Simulation summary

MACE-MPA-0 (machine-learned potential) run on HfMo2CrN4 (space group P3m1) finished: formation energy = -0.59 eV/atom
EAM (force field) run on L10 FeNi, 2 GPa (remark: without LO-TO splitting) finished: highest zone-center phonon frequency = 523 cm-1
MACE-MPA-0 (machine-learned potential) run on Fe4B3 (space group C2/c, #15) (remark: without LO-TO splitting) finished: highest zone-center phonon frequency = 705 cm-1
SevenNet-0 (machine-learned potential) run on Pb2SnSTe2 (space group I4/mmm) finished: lowest optical phonon at the zone centre (negative if imaginary) = -104.4 cm⁻¹